crystal & symmetry & functional & remark & energy of mixing from CsNa2H2F and CsK2H2F in the Immm structure [meV/atom] \\
\hline
Cs₂K₃NaH₄F₂ & #5 & DFT-r2SCAN & doubtful: the cell and its end members may not have kept one structure & 11.67 \\